Calculated properties

TlV$_{2}$Br$_{6}$ in C2/m, monoclinic was studied in r²SCAN+U+rVV10, where its site moments (V) equals 2.27 μB. Within r²SCAN+U+rVV10, KNa$_{2}$TiCl$_{6}$ in P1, triclinic is found to have a site moments (Ti) of 0.84 μB. Within r²SCAN+rVV10, RbCaNpCl$_{6}$ in P$\bar{3}$1c, trigonal is found to have a site moments (Np) of 3.69 μB. Within DFT-r2SCAN, ZrCoIr in Imma, orthorhombic is found to have a site moments (Zr) of -0.06 μB, a site moments (Co) of 1.73 μB and a site moments (Ir) of 0.20 μB. Within DFT-r2SCAN, VNi$_{8}$ in I4/mmm, tetragonal is found to have a site moments (V) of -0.42 μB. Within r²SCAN+U+rVV10, RbGeVBr$_{6}$ in P312, trigonal is found to have a site moments (V) of 1.89 μB. Within DFT-r2SCAN, Ag$_{3}$MnPd$_{3}$O$_{8}$ in C2/m, monoclinic is found to have a site moments (Mn) of 2.53 μB. Within DFT-r2SCAN, Y$_{3}$Sc$_{3}$CoIn$_{2}$ in P$\bar{6}$2m, hexagonal is found to have a site moments (Y) of 0.17 μB, a site moments (Sc) of 0.05 μB, a site moments (Co) of 0.69 μB and a site moments (In) of -0.06 μB. Within DFT-r2SCAN, PbPu(AsO$_{4}$)$_{2}$ in C2/m, monoclinic is found to have a site moments (Pu) of 3.53 μB. Zr4CrBi2 in I4/mcm was studied in DFT-r2SCAN, where its site moments (Zr) equals 0.27 μB, its site moments (Cr) equals -1.87 μB and its site moments (Bi) equals -0.04 μB. Within DFT-r2SCAN, Fe$_{5}$Ni$_{6}$Rh in Cmmm, orthorhombic is found to have a site moments (Rh) of 0.83 μB. Within DFT-r2SCAN, Ca4RhBi in C2/c is found to have a site moments (Rh) of 0.05 μB. Within r²SCAN+rVV10, C$_{2}$H$_{12}$FeN$_{10}$O$_{6}$ in P$\bar{1}$, triclinic is found to have a site moments (Fe) of 3.77 μB. Na$_{4}$PaPu$_{3}$S$_{8}$ in R$\bar{3}$m, rhombohedral was studied in DFT-r2SCAN, where its site moments (Pa) equals 1.03 μB and its site moments (Pu) equals 4.92 μB. Within r²SCAN+U, Fe$_{2}$PaHfO$_{8}$ in I$\bar{4}$m2, tetragonal is found to have a site moments (Pa) of 0.06 μB. Tutton salt Cs$_{2}$Cr(SO$_{4}$)$_{2}$·6H$_{2}$O was studied in r²SCAN+U, where its site moments (Cr) equals 3.19 μB. EuAmV$_{2}$O$_{8}$ in I$\bar{4}$m2, tetragonal was studied in DFT-r2SCAN, where its site moments (Eu) equals 6.11 μB and its site moments (Am) equals 5.27 μB. Bi$_{2}$MnCl$_{8}$ in C2/m, monoclinic was studied in r²SCAN+U+rVV10, where its site moments (Mn) equals 4.48 μB. Li$_{7}$PuO$_{6}$ in R3, rhombohedral was studied in r²SCAN+U, where its site moments (Pu) equals 2.76 μB. MoMnIrSi in F$\bar{4}$3m, cubic was studied in DFT-r2SCAN, where its site moments (Mo) equals -0.81 μB, its site moments (Mn) equals 3.03 μB and its site moments (Ir) equals 0.04 μB. TiNb2Te4Se2 in R3m was studied in r²SCAN+rVV10, where its site moments (Ti) equals -0.08 μB. Fr$_{3}$NpF$_{6}$ in C2/m, monoclinic was studied in r²SCAN+U, where its site moments (Np) equals 3.44 μB. Within r²SCAN+rVV10, Cs2NaZrCl6 in Fm-3m is found to have a site moments (Zr) of 0.55 μB. AgMnTe3 in R-3 was studied in r²SCAN+rVV10, where its site moments (Ag) equals -0.07 μB, its site moments (Mn) equals 3.52 μB and its site moments (Te) equals -0.19 μB.